DFT results

[r2SCAN+U] monoclinic CaW2O6 [No. 12]: W-projected spin moment magnitude from a calculation with spin-orbit coupling = 0.44 μ_B, net spin moment μ_S from a spin-orbit calculation = 1.95 μB per formula unit
[r²SCAN] trigonal Mg7In4Sn [No. 164]: reflectivity at 450 nm = 83 %, reflectivity at 550 nm = 80 %, reflectivity at 633 nm = 83 %, reflectivity at 650 nm = 84 %
[r2SCAN+rVV10] tetragonal Cs2OsI2Cl4 [No. 139]: volume per atom = 32.8 Å3/atom
[r2SCAN+U] monoclinic Eu2Cr2O7 [No. 12]: average Bader charge of Eu = 2.00 e, average Bader charge of Cr = 2.06 e, average Bader charge of O = -1.16 e